DFT results

We ran r²SCAN on monoclinic Os2Ac3O10 [C2/m, monoclinic] and found that its DOS(E_F) (with SOC) is 0.29 per eV per atom.